{"compound": "SiO2 layer on the (001) surface of silicon", "system": "C on Si's site with added H (charge 0; spin moment 1 μB; 3.7 Å into the Si from the interface; nearest its centre are C at 0.6 Å, H at 0.6 Å and Si at 2.1 Å) in a stack", "method": "PBEsol on HSE06 geometries", "remark": "atoms' shifts narrowly missed their lab check; one small model of the interface", "defect-induced initial-state Si 2p core-level shift for one atom 2.1 Å from the defect center [eV]": 0.32, "initial-state Si 2p core-level shift (CLS) in binding energy due to the defect for a single atom at 2.2 Å from its centre (lower in value of 2 inequivalent sites there) [eV]": 0.32, "initial-state Si 2p core-level shift (CLS) in binding energy due to the defect for a single atom at 2.2 Å from its centre (higher in value of 2 inequivalent sites there) [eV]": 0.42, "defect-induced initial-state Si 2p core-level shift for one atom 2.9 Å from the defect center [eV]": -0.02, "defect-induced initial-state Si 2p core-level shift for one atom 3.6 Å from the defect center [eV]": 0.03, "initial-state contribution to the defect-induced Si 2p binding-energy shift ΔEB, averaged over 2 atoms 3.7 Å from the defect center (algebraically lower of 2 distinct shifts at that distance) [eV]": 0.03}